DFT-HSE06 predicts that orthorhombic Ra3Ge2Si2Se (Pnma, no. 62) has a calculated smallest direct band-gap energy Eg,dir of 1.86 eV and a calculated energy gap including spin-orbit interaction of 1.83 eV.